Simulation summary

At the HSE06 on r2SCAN geometries level, an O atom (bonded to 1 In, 1 Ga and 1 Zn; 3.77 Å from the defect) at an O vacancy (charge 0; the missing O was bonded to 2 In and 2 Zn; nearest metals In at 1.8 Å, In at 1.9 Å, Zn at 2.0 Å, Zn at 2.6 Å and Ga at 3.7 Å) in amorphous In-Ga-Zn oxide (In:Ga:Zn = 5:1:6) (remark: such values missed their lab check; a learned potential made the glass) shows a ¹⁷O QCC (C_Q) of 3.97 MHz. At the r2SCAN-D4//ωB97X-D3(BJ) level, the gas-phase abstraction MoH2(EtCp)2 + H → MoH2(cyclo[C(CH2CH2)CHCHCHCH])(EtCp) + H2 (remark: the same calculation in ωB97M-V missed its lab check on transition metals' reaction enthalpies) shows a heat of reaction ΔH at 298 K of -24.8 kJ mol⁻¹. At the HSE06-D3(BJ)//r2SCAN+rVV10 level, the reaction O-Sb(OEt)2* → O-Sb(OH)(OEt)* + CH2=CH2 (alkene elimination; following O-H* + Sb(OEt)3 → O-Sb(OEt)2* + EtOH; the grafted Sb is bonded to one O of the surface) on α-cristobalite SiO2(101) with 4.9 single Si-OH groups per nm² (1.63 nm² slab cell) (remark: not checked against measurements) shows an activation barrier of 2.38 eV and an energy barrier of the reverse surface reaction, from adsorbed products of 1.51 eV. At the rev-vdW-DF2 level, the reaction Ir(acac)(CO)2* → Ir(CH3C(O)CC(CH3)O)(CO)2* + H* on Ir(111) precovered with 11.2 Al per nm² (1.61 nm² cell, acac: acetylacetonate) (remark: this method missed its lab check on clean surfaces' barriers; the barrier may be far too high, as the path may not begin at the reactant's lowest pose; the surface itself rearranges; the search may have missed a lower arrangement of the layer; the barrier may be too low, as DFT didn't follow the whole path; it binds differently on the clean surface) shows a ΔΔE_TS (covered − clean, each vs. gas phase) of -0.67 eV. At the LAK with a full core hole on r2SCAN geometries level, an O atom (neighbours Ga at 1.84 Å (which has 4 O), Ga at 1.91 Å (4 O), Ga at 1.94 Å (3 O); 2.43 Å from the defect) at an O vacancy (charge 0; the missing O was bonded to 2 In and 1 Ga; nearest metals Ga at 1.4 Å, In at 2.1 Å, In at 2.5 Å, Ga at 2.9 Å and Ga at 3.3 Å) in a-In-Ga-O (cation ratio In:Ga = 1:2) (spectral broadening 1 eV, measured ZnO peak used as the energy calibration standard) (remark: such values missed their lab check; a learned potential made the glass) shows a photon energy at which the O K-edge absorption cross section first reaches 0.25 Mb of 532.77 eV, an O K-edge XAS intensity-weighted average energy (IWAE, 528–548 eV) of 538.63 eV, a photon energy of the 1st of 3 absorption maxima at the oxygen K edge of 534.7 eV, a photon energy of O K-edge absorption peak 2 of 3 of 537.5 eV and a position of the 3rd of 3 oxygen K-edge X-ray absorption peaks of 541.0 eV. According to r²SCAN, a defect pair of antisite Si on the Hf sublattice and an O monovacancy in zircon-type hafnium silicate (lowest-energy structure taken separately for each charge) (remark: not checked against measurements) has a relaxation volume of the defect with charge 0 of -8.4 Å3, a biaxial strain coefficient of the formation energy, (001) plane, tensile strain positive, charge state q = 0 of 290 meV/%, a strain sensitivity of the defect formation energy under [100] uniaxial tensile stress, signed minimum over orientations (q = 0) of 61 meV/% and a highest slope of formation energy vs. tensile strain among defect orientations, uniaxial stress along [100], charge 0 of 214 meV/%. According to r2SCAN on r2SCAN+rVV10 geometries, the adsorbed product of the step O-H* + Ti(OiPr)4 → O-Ti(OiPr)3* + iPrOH on hydroxylated wurtzite ZnO(0001), with 5.6 bridging OH per nm² (coverage 0.92 per nm²) (remark: the slab has an unscreened polarization field; the product may have lower forms) has an adsorption-induced vacuum level shift ΔE_vac (relative to the surface without adsorbate) of 1.53 eV. At the DD-PBE0 on HSE06 geometries level, a defect pair of a F-on-O substitution and an O monovacancy in zircon (ZrSiO4) (charge -2, spin 1/2, about Cs symmetry, nucleus: Si with 4 O at 1.63 to 1.67 Å, 2.8 Å from the atom with the most spin) (remark: the isotropic part lacks core polarization) shows a ²⁹Si isotropic hf coupling (Axx + Ayy + Azz)/3 of 3.86 MHz and an axial component b of the ²⁹Si hyperfine tensor (A∥ = a + 2b) of 0.59 MHz.